First-principles data

r2SCAN gives ScMoN2 (space group R-3m, no. 166) a largest atomic moment of 0.68 μB, a magnetisation of 0.00 T, a size of the spin polarisation at Fermi level of 0.00 % and a lead of parallel spins over the best other order of -33 meV per magnetic atom.